Computed values

| Formula | Symmetry | Case | Functional | Remark | Result |
|---|---|---|---|---|---|
| gaseous tetrakis(tert-butoxo)zirconium (Zr(OtBu)4) | - | C atom (bonded to O and 3 C; one of 4 alike), in the isolated-molecule limit | r²SCAN+rVV10 | - | C–O bond length 1.41 angstrom; d_C-C 1.53 angstrom |
| pristine Ru(0001) | - | reaction Ru(EtCp)2 → C14H17Ru* + H* (by C-H scission; Ru(EtCp)2 = bis(ethylcyclopentadienyl)ruthenium) at a full inhibitor layer of hexafluoroacetylacetone (enol) (bound by Hhfac → C5HO2F6* + ½ H2; 2.5 per nm²), less one molecule per cell,, in-plane cell area 1.57 nm², pressure of the gas 10 Pa | transition-state theory on r²SCAN+rVV10 | not checked against measurements; with estimated vibrations | base-10 logarithm of the reverse rate coefficient in s⁻¹ at 250 °C 9.4; log10 of the reaction probability per surface collision at 250 °C 0.0 |
| *CH2CH + *O → *CH2C + *OH on Co(0001) | - | - | optB88-vdW//rev-vdW-DF2 | the same calculation in rev-vdW-DF2 missed its lab check | ΔE‡ from the separately adsorbed reactants 1.06 eV |
| gas-phase ligand exchange Ir(Me-amd)(CO)2 + BH3 → IrH(CO)2 + BH2N(C(CH3)(NCH3))(CH3) | - | Me-amd: N,N'-dimethylacetamidinate | ωB97M-V//ωB97X-D3(BJ) | not checked against measurements | relative enthalpy ΔH of the singlet TS in step 2 of 2 at 298 K (separated reactants as zero) -153.8 kJ/mol |
| gas-phase dissociative ionization e⁻ + Fe(dmbd)(CO)2 → Fe(CO)2 + dmbd⁺ + 2 e⁻ | - | dmbd: 2,3-dimethylbutadiene | ωB97M-V//ωB97X-D3(BJ) | not checked against measurements; a ground state's spin is unsure | thermodynamic energy threshold E_thr at 0 K 10.34 eV |
| elementary step CH2* → CH* + H* on the Si-terminated (210) surface of TiSi (cell with b < c < a) | - | - | optB88-vdW//rev-vdW-DF2 | the same calculation in rev-vdW-DF2 missed its lab check | reaction barrier measured from the adsorbed reactant 1.01 eV |
| gas-phase dissociative ionization e⁻ + SnMeF → SnF⁺ + CH3 + 2 e⁻ | - | - | ωB97M-V//ωB97X-D3(BJ) | not checked against measurements | thermodynamic energy threshold E_thr at 0 K 9.65 eV |
| gaseous germanium tetrachloride (GeCl4) | - | Ge atom (bonded to 4 Cl), isolated molecule | r²SCAN on r²SCAN+rVV10 geometries | - | initial-state Bader charge of Ge (no core hole) 1.93 e; Bader charge of Ge with the core hole (hole charge included) 1.96 e |
| Nb | Im-3m | N interstitial (N_i) | PBEsol + defect scattering theory | - | dρ_0/dc (c → 0) 4.56 μΩ cm per at.% |
| In-Ga-O in the amorphous phase (In:Ga at. ratio 1:1) | - | O atom (bonded to 2 In and 1 Ga at 1.88 to 2.15 Å), quenched, defect-free, sample ID 2 | r²SCAN | such values missed their lab check; a learned potential made the glass | C_Q(¹⁷O) 5.32 MHz; η (EFG) 0.56 |
| In-Zn-O in the amorphous phase (In:Zn at. ratio 1:2) | - | O vacancy holding one H (charge 0; as H on metal; the missing O was bonded to 1 In and 3 Zn; nearest metals In at 1.9 Å, Zn at 1.9 Å, In at 2.4 Å, In at 2.6 Å and Zn at 3.2 Å) | r²SCAN | not checked against measurements; a learned potential made the glass; it may ionize in a larger cell; this form is never the stable one in HSE06 | standard deviation of the full EPR spectrum due to In, Ga and H hyperfine splittings 184.0 mT; rms EPR linewidth ΔB_rms (whole pattern, In, Ga and H hyperfine structure, top-contributing nucleus left out) 7.5 mT; fractional spin participation ratio in a supercell of approximately 160 atoms 0.076 |
| a 4-atom Pd cluster on bare TiN(111), ending in Ti | - | unreacted with the surface | RPBE | the same calculation in r2SCAN+rVV10 missed its lab check; a larger cell may hold a lower, longer shape; the program warned about an electronic state; the slab's magnetism may be an artefact | energy of the heaped or upright form less the flat-lying form 2.24 eV |
| amorphous Ga2O3 | - | Ga atom (neighbours O at 1.89, 1.91, 2.03 and 2.06 Å; H at 1.52 Å; nearest metal Ga at 2.84 Å; 1.52 Å from the defect) at an O vacancy holding one H (charge -1; as H on metal; the missing O was bonded to 3 Ga; nearest metals Ga at 1.6 Å, Ga at 1.6 Å, Ga at 2.1 Å, Ga at 3.3 Å and Ga at 3.4 Å) | HSE06 ΔSCF on r²SCAN geometries | not checked against measurements; a learned potential made the glass; metals trap two of the electrons, and in HSE06 such forms are almost never as stable as charge +1; without the cell's charged background, about 0.2 eV higher per unit of positive charge | EB(Ga 2p) − ⟨EB(Ga 2p, defect-free film)⟩ -0.35 eV |
| HF(ads) → F(ads) + H(ads) on Mo(110) with 7.1 F atoms per nm² preadsorbed | - | slab cell with a surface area of 1.12 nm² | rev-vdW-DF2 | - | d(F–H) at the transition state for the bond being cleaved 1.21 angstrom; modulus of the imaginary harmonic frequency of the transition structure on a rigid slab 1019 cm-1; net adsorbate charge at the transition state from Bader analysis -0.43 e; ΔE_ZPE‡ for the forward reaction -0.16 eV |
| clean Si(001) 2×1 | - | reaction AsH3(g) → AsH2* + H* (dissociative adsorption; AsH2 goes to the Si atom and H to the Ge atom) at the two atoms of one dimer (bare Si and bare Ge), in-plane supercell area 2.36 nm² | r²SCAN+rVV10 | not checked against measurements | precursor-state adsorption energy before reaction (negative = bound) -1.08 eV; reaction energy from separated reactants to product -2.09 eV |
| ordered Hf0.5Zr0.5O2 | P-1 | Mg dopant on a Zr site (Mg_Zr), alloy with an ordered atomic arrangement | DD-RSH-CAM | - | (+/2+) charge transition level above the VBM 1.13 eV; (+/2+) charge transition level below the CBM 5.39 eV; (0/+) charge transition level above the VBM 1.67 eV; donor ionization energy (0/+) 4.85 eV; (2-/0) charge transition level above the VBM 2.07 eV; (2-/0) charge transition level below the CBM 4.45 eV |
| zincblende InP | - | Bi dopant on an In site (Bi_In), neutral charge state, defect density 1×10²⁰ cm⁻³ | r²SCAN + T-matrix and Boltzmann transport | this method missed its lab check | ⟨τph-def⁻¹⟩ at 0.5 THz (IFC perturbation only) 0.28 ns⁻¹; ⟨τph-def⁻¹⟩ at 1 THz (IFC perturbation only) 7.9 ns⁻¹; ⟨τph-def⁻¹⟩ at 1.5 THz (IFC perturbation only) 96 ns⁻¹; ⟨τph-def⁻¹⟩ at 2 THz (IFC perturbation only) 43 ns⁻¹; ⟨τph-def⁻¹⟩ at 3 THz (IFC perturbation only) 15 ns⁻¹ |
| wurtzite BeO | P63mc | Hf on Be's site, charge +2, no free-carrier scattering, averaged over directions | PBEsol (partly with r²SCAN force constants) + T-matrix and Boltzmann transport | the same calculation in r2SCAN missed its lab check on dopants that give free carriers; the defect's scattering is probably a little low; rough, as a distortion around the defect is nearly unstable | κph (T = 300 K, n_def = 1 × 10¹⁷ cm⁻³) 369 W/(m K); κph (T = 300 K, n_def = 1 × 10¹⁸ cm⁻³) 355 W/(m K); lattice thermal conductivity at 300 K for a defect concentration of 1 × 10¹⁹ cm⁻³ 292 W/(m K); 300 K lattice thermal conductivity at a defect density of 1E20 cm-3 128 W/(m K); 300 K lattice thermal conductivity at a defect density of 1E21 cm-3 25.4 W/(m K) |
| vacuum-separated HfO2 (001) slab containing 6 cation planes and constructed from the non-centrosymmetric orthorhombic structure (space group Pca2_1) | - | polar c axis, 26 Å² surface cell with 3 H2O adsorbed per face and 1 H⁺ moved from the P+ face to the P− face | r²SCAN+rVV10 | not checked against measurements | mean d(M–O_2c) at the P⁺ surface 2.01 angstrom; average Bader charge of 2-fold coordinated O on the positive polar surface -1.29 e; d_avg(OH–cation) for 2-fold coordination at the positive polar surface 2.17 angstrom; mean net charge from Bader analysis of OH with 2 cation neighbours on the polarisation's positive face -0.68 e; mean Bader charge of H2O bound to no cations (at the polarization's positive face) -0.01 e |
| pristine Cu(111) | - | 1,3-dimethylimidazol-2-ylidene adsorbed, in-plane cell area 0.88 nm² | transition-state theory on rev-vdW-DF2//r²SCAN+rVV10 | this method missed its lab check on desorption | activation energy for molecular desorption from the Arrhenius equation at 250 °C 1.38 eV; base-10 logarithm of the rate constant for desorption of the intact molecule in s⁻¹ at 150 °C 0.8; base-10 logarithm of the rate constant for desorption of the intact molecule in s⁻¹ at 250 °C 3.9; base-10 logarithm of the rate constant for desorption of the intact molecule in s⁻¹ at 350 °C 6.1; base-10 logarithm of the rate constant for desorption of the intact molecule in s⁻¹ at 450 °C 7.6 |
| OH-terminated amorphous TiO2 (4.1 OH nm⁻²) | - | reaction O-H* + Mo(NtBu)2(NMe2)2 → O-Mo(NtBu)2(NMe2)* + HNMe2 (Mo(NtBu)2(NMe2)2 = bis(tert-butylimido)bis(dimethylamido)molybdenum), in-plane cell area 1.46 nm², pressure of the gas 10 Pa | transition-state theory on r²SCAN+rVV10 | this method missed its lab check on sticking probabilities; a lower path may exist; one patch of a glass that a learned potential made; with estimated vibrations | log10(r_net / s⁻¹) per site at 150 °C, competing reactions neglected 4.2; log10(r_net / s⁻¹) per site at 250 °C, competing reactions neglected 4.1; log10(r_net / s⁻¹) per site at 350 °C, competing reactions neglected 4.0; log10(r_net / s⁻¹) per site at 450 °C, competing reactions neglected 3.3 |
| β-Si3N4(0001) (NH2: 6.0 nm⁻², NH: 6.0 nm⁻²) | - | gain peak (mostly the scissor of NH2 bonded to Hf and Si) in the infrared difference spectrum (after less before, reacting groups only, field normal to the surface, 20 cm-1 line width) of the step N-HfCl3* + NH3 → N-HfCl2(NH2)* + HCl (earlier: HfCl4 binds at N-H and loses Cl as HCl), 1.5 nm² per periodic cell | r²SCAN+rVV10 | not checked against measurements; the product may have lower forms | IR intensity gain per cell, expressed as a single line of equal peak height 13 km/mol |
| wurtzite-structure Al0.75Sc0.25N with 8.33% of its cation sites occupied by Ga | - | (0001) film, εxx = εyy = +1%, single SQS cell (Al32Sc12Ga4N48) | LDA | not checked against measurements | low-frequency dielectric constant for E ⊥ c, clamped cell 9.68; ε33^S (static) 13.26 |
| single Al-for-Ni substitution in the outermost atomic layer of the Ni-terminated (100) facet of δ-Ni2Si | - | cell edges b₀ < a₀ < c₀ | rev-vdW-DF2 | this method missed its lab check on pure metals; the clean slab may be magnetic | ΔE for host + Al(s) → host with Al replacing one Ni + Ni(s, ferromagnetic) -0.31 eV |
| hydrogen-occupied oxygen vacancy (one H) in a-In-Ga-Zn-O, metal atomic ratio In:Ga:Zn = 4:1:1 | - | q = -1, H–In = 1.75 Å, nearest O at 2.56 Å from H | r²SCAN | a learned potential made the glass; this method's wavenumbers just missed their lab check | frequency of the highest harmonic H mode 1665 cm-1; net charge on H by Bader partitioning -0.40 e |
| amorphous WO3 with 4.1 OH per nm² (a model of tungsten's native oxide) | - | reaction OH* + aniline → NHPh* + H2O, 1.46 nm² cell, gas at 10 Pa | transition-state theory on optB88-vdW//r²SCAN+rVV10 | r2SCAN+rVV10 missed its lab check on sticking probabilities; an upper limit; from a constrained structure, not a true saddle; one patch of a glass that a learned potential made; with estimated vibrations | log10 of the rate constant from the adsorbed state in s⁻¹ at 250 °C -4.4 |
| CaF2 | Fm-3m | H–vacancy defect pair (H_i–v_Ca), lowest-energy configuration for each charge state | HSE | the supercell may bias an open shell's anisotropy; not checked against measurements | minimum principal component of the elastic dipole tensor for q = 0 (positive = expansive) -2.0 eV; median of the three elastic dipole tensor eigenvalues for the defect with charge 0 (positive when the crystal tends to expand) 5.3 eV; largest principal value of the elastic dipole tensor in charge state 0 (positive for lattice expansion) 5.7 eV |
| added Ir atom in a-Si3N4 | - | charge +3 e, most stable site in each amorphous cell, cell-averaged | r²SCAN | this method missed its lab check; a learned potential made the glass; charge or spin leaves the guest in some cells; an electronic state is unsure; the guest binds to a flaw of the glass in some cells | separation of the iridium atom from its closest neighbor 1.98 angstrom |
| amorphous In-Ga-Zn oxide (In:Ga:Zn = 4:2:3) | - | Zn atom (bonded to 3 O and 1 H; to 4 O without the defect; 1.75 Å from the defect) at interstitial H (charge -1; as H on metal; nearest metals Zn at 1.7 Å, Zn at 1.8 Å, In at 2.4 Å, In at 3.2 Å and Ga at 3.2 Å) | r²SCAN | such values missed their lab check; a learned potential made the glass; usually not the lowest form at this charge; includes a lasting rearrangement of the glass | C_Q(⁶⁷Zn) 17.6 MHz; η (EFG) 0.81 |
| product complex for the gas-phase ligand-exchange reaction TaCl5 + Al(CH3)3 → Ta(CH3)Cl4 + Al(CH3)2Cl | - | 2S+1 = 1 | PW6B95-D3(BJ)//ωB97X-D3(BJ) | not checked against measurements | ΔH_298 with respect to the isolated reactants -121.2 kJ/mol |
| amorphous InGaZnO4 with 6.9 OH per nm² | - | surface Zn atom (bonded to 4 O, and to O of the adsorbate; 2.5 Å below the adsorbate-free surface's top heavy atom) beside reacted CO (turned into CHO2 (with OH from the slab, on In and Zn)), coverage 0.86 per nm² | HSE06 ΔSCF on r²SCAN+rVV10 geometries | its lab check passed, but had no case like this; one small patch, and a learned potential made the glass; the surface is metastable, as it has a lower form; other products may be lower | zinc 2p3/2 core-electron binding energy shift (ΔCEBE) from the same level in the substrate 0.08 eV |
| oxygen vacancy in amorphous In–Ga–Zn–O (In:Ga:Zn = 2:1:2) | - | simulation cell of 161 atoms, sample ID 5 | HSE | a learned potential made the glass; not checked against measurements; corrected for the glass's own relaxation | long-range migration barrier from the lowest-energy site, charge state +2 1.50 eV |